Calculated properties

[optB88-vdW on rev-vdW-DF2 geometries] bare (111)-oriented aluminum surface, ordered monolayer of the carboxylic acid C3H6O2 (R-COOH → RCOO* + ½ H2, R = ethyl), coverage 3.63 molecules nm⁻², 1 per surface cell (remark: not checked against measurements; noisy by about 0.05 eV): substrate work function before coating = 4.23 eV
[RPBE//rev-vdW-DF2] reaction Co(acac)3(g) + 3/2 Al(CH3)2Cl(g) → CoAl(s) + 1/2 AlCl3(g) + 9/2 C2H4(g) + 6 CO(g) + 3 CH4(g), acac: acetylacetonate (remark: this method missed its lab check, putting depositions too far uphill): reaction energy (electronic) = 5.14 eV, ΔG at 200 °C with each gas at 1 bar = -3.90 eV, ΔG at 300 °C with each gas at 1 bar = -5.60 eV, ΔG at 400 °C with each gas at 1 bar = -7.27 eV